Simulation summary

- Mn₂IrGe [#123]: r2SCAN largest atomic moment 3.69 μB, magnetisation 0.00 T, size of the spin polarisation at Fermi level 0.0 %, lead of parallel spins over the best other order -120 meV per magnetic atom
- YbPaOs₂ [#225]: r2SCAN volume 19.5 Å³/atom